Simulation summary

We ran r2SCAN ΔSCF on r2SCAN+rVV10 geometries on a Cr atom (in C5CrO5; bonded to 5 C, and to N of the surface) of the adsorbed product of the step Cr(CO)6 → Cr(CO)5* + CO on NH2/NH-terminated β-Si3N4(0001) with 6.0 NH2 nm⁻² and 6.0 NH nm⁻² (coverage 0.67 per nm²) (remark: its lab check passed, but had no case like this; its calibration, in a metal, may not carry over; the product may have lower forms; less sure for a transition metal in a compound) and found that its binding energy E_b of the chromium 2p3/2 level with respect to the vacuum level of the surface without adsorbates (calibrated to one measured line) is 579.01 eV.